Calculated properties

At the HSE level, a (110) film of Pd₂TiZr (thickness ≈ 13 Å, indices referred to the ordered cell, Ni substituted for the outermost Pd) shows a N(E) within ~0.2 eV of EF of 0.634 states/eV per atom.

According to PET-OMat-S (machine-learned potential), the neutral Mg self-interstitial in MgSe₂ (space group Pnnm) (supercell of 24 atoms, under selenium-rich conditions) has an E_form of 2.10 eV.

At the PET-MAD-S 1.6 (machine-learned potential) level, RhTiBaP₂ (space group I-4m2) shows a lowest optical phonon frequency at Γ (imaginary shown as negative) of 84.42 cm-1.

According to optB88-vdW, BiYLa (space group P4/nmm) has a N(E) within ~0.4 eV of EF of 1.033 states/eV per atom.

At the HSE level, substitutional Sb on the Te site in SnPd₇P₂Te₂ (space group I4/mmm) (on 1 of 4 sublattice sites) (remark: doubtful: the average over energy may be far from the value at the Fermi level itself, and can even change the other way) shows a N(E) within ~0.4 eV of EF of 0.303 states/eV per atom.

At the r2SCAN+SOC level, a neutral Ti vacancy (site 4 of 4) in ZrNbTi6Si8 (space group P2/m) (32-atom cell) shows a N(E) within ~0.4 eV of EF of 0.560 states/eV per atom.

At the HISS level, AlIn₂NP₂(010) surface (space group Imm2) (film thickness 3.9 Å) shows a theoretical smallest valence-to-conduction band gap at the same k-point of 1.663 eV.

At the LDA level, a neutral Co vacancy in Ca3CoMnO6 (space group R-3c) (44-atom cell) (remark: doubtful: the moment doesn't fit the electron count, so bands are partly filled on this k-mesh) shows a total spin magnetic moment of the cell of 22.56 Bohr magnetons and a maximum local spin moment of 2.701 Bohr magnetons.

At the HSE level, wurtzite-derived Mg₂SbN₃(100) surface (space group Cmc2₁) (film thickness 15.4 Å) shows a surface energy per unit area of 1.34 J m-2.

At the PET-MAD-S 1.6 (machine-learned potential) level, Ga₂MoNb₂(101) surface (space group P4/mbm) (film thickness 10.9 Å) shows a surface energy per unit area of 2.51 J m-2.

At the vdW-DF-cx level, SnPb₅S₄Se₂(10-10) surface (space group P-3m1) (film thickness 10.9 Å) shows an EA of 4.11 eV.

According to rev-vdW-DF2, MgSbSe3 (space group R-3) has an onset of the high-absorption region (α ≥ 10/μm) of 1.181 eV, an optical reflectance for 589 nm light of 31.55 %, an index of refraction n for 589 nm light of 2.549, an optical constant k at λ = 589 nm of 1.517, an index of refraction n for 193 nm light of 1.835 and an optical constant k at λ = 193 nm of 2.002.